With HISS, we obtain for near-interface oxygen vacancy in a-Al₂O₃/a-InGaZnO₄ (z = 5.1 Å into a-InGaZnO₄ (z = 0 at interface 1), bonding neighbors: 2 Ga, 2 Zn) (remark: one site in one model; one charge is only metastable; the glass itself may hold the carrier; includes a wider rearrangement of the stack; not converged with the cell's size; a lower structure may be missing; the same calculation in HSE06 missed its lab check) a thermodynamic charge-state transition energy (+2/0) measured from the valence band top of amorphous InGaZnO₄ of 3.86 eV. With TASK, we obtain for hydrogen interstitial close to the amorphous SiO₂/amorphous InGaZnO₄ interface (on the a-InGaZnO₄ side, 1.9 Å from interface 2, bonds: 1 O at charge +1, 1 Zn at charge -1) (remark: one site in one model; the glass itself may hold the carrier; the same calculation in HSE06 missed its lab check) a thermodynamic charge-state transition energy (+1/-1) measured from the valence band top of amorphous InGaZnO₄ of 2.47 eV.